With HSE06 on r2SCAN geometries, we obtain for an In atom (bonded to 4 O; 3.70 Å from the defect) at an O vacancy holding two H (charge 0; as two H on metals; the missing O was bonded to 4 In; nearest metals In at 1.7 Å, In at 2.4 Å, In at 2.4 Å, In at 2.8 Å and Zn at 3.7 Å) in amorphous indium zinc oxide with an atomic In:Zn ratio of 2:1 (remark: such values missed their lab check, which had only other elements; a learned potential made the glass; includes a lasting rearrangement of the glass) a quadrupole coupling C_Q of ¹¹⁵In of 342 MHz.